First-principles data

α-quartz SiO2 (P3221), Mg on Si's site next to interstitial F, charge -2, spin 1/2, about C1 symmetry, nucleus: O with 1 Si at 1.67 Å and 1 Mg at 2.19 Å, part of the defect and with the most spin by DD-PBE0 on HSE06 geometries → isotropic hyperfine interaction with the oxygen-17 nucleus -55.9 MHz, A_dip(¹⁷O) (A∥ = A_iso + 2A_dip) -137 MHz, ¹⁷O quadrupole coupling constant -14.2 MHz, net spin within the atom's Voronoi cell 0.887 electrons
monoclinic HfO2 (P21/c), Cu on Hf's site, charge 0, spin 1/2, about C1 symmetry, nucleus: O with 3 Hf at 2.07 to 2.15 Å, 2.66 Å from the atom with the most spin by r2SCAN on HSE06 geometries (remark: a lower, rearranged state exists; in a test radical the isotropic part was over 25% off the all-electron value) → isotropic hyperfine interaction with the oxygen-17 nucleus -6.63 MHz, A_dip(¹⁷O) (A∥ = A_iso + 2A_dip) -5.94 MHz